Simulation summary

Task: estimate the DFT-PBEsol result for the band of the antisymmetric deformation of CH3 bonded to C (mixed with the scissor of CH2 bonded to C and N; 5 modes per cell) at the reacting site after the step O-H* + SiMe3(NEt2) → O-SiMe2(NEt2)* + CH4 on amorphous SiO₂ slab bearing 4.1 OH per square nanometer of surface (slab model with a cell area of 1.5 nm²) (remark: not checked against measurements; one small patch, and a learned potential made the glass; the product may have lower forms).
Answer: infrared intensity (per cell, field normal to the surface) 11 km/mol

Task: estimate the r2SCAN ΔSCF on r2SCAN+rVV10 geometries result for a C atom (bonded to 3 H and F) of intact adsorbed CH3F on amorphous HfO₂ bearing 6.7 OH groups per square nanometer (adsorbed at an areal density of 0.84/nm²) (remark: its lab check passed, but had no case like this; one small patch, and a learned potential made the glass; less sure, as electrons probably drifted into a level that the hole pulls down).
Answer: core-level C 1s binding energy (from the vacuum level of the adsorbate-free surface, calibrated to one measured line) 292.47 eV

Task: estimate the hybrid DFT (HSE06) result for the silicon-titanium pair (Si(Ga)–Ti(Ga)) in monoclinic Ga₂O₃ (charge +1, spin 1/2, on the Ga site with 4 O at a mean 1.84 Å and the Ga site with 6 O at a mean 2.00 Å, about Cs symmetry, nucleus: Ga with 4 O at 1.83 to 1.87 Å, 3.46 Å from the atom with the most spin, mean of 2 alike).
Answer: quadrupole coupling eQVzz/h of ⁶⁹Ga 14.2 MHz, field-gradient asymmetry η 0.62 and net spin on the atom (in its Voronoi cell) 0.000 electrons

Q: What does r2SCAN+rVV10 give for Ta(NMe2)5 adsorbed on Ge(100)-(2×1), with one H on each dimer atom (non-dissociative adsorption, θ = 0.78 nm⁻²) (remark: at best metastable, as a reacted form is lower in r2SCAN+rVV10)?
A: The shortest nonbonded distance from adsorbate Ta to surface H is 3.00 Å and the largest change in Ta-N bond length on adsorption is 0.012 Å.